When hexagonal ReSTe (P-6m2) (under an applied pressure of 6 GPa) is calculated with DFT (PBE), the density of states N(E) averaged over approximately EF ± 0.2 eV is 0.711 states/eV per atom, the spin polarization near the Fermi level is 17.00 % and the maximum spin magnetic moment on a single atom is 0.456 μB.
We ran DFT (PBE) on rhombohedral AgAsSe₂ (R-3m) and found that its density of states N(E) averaged over approximately EF ± 0.2 eV is 0.106 states/eV per atom.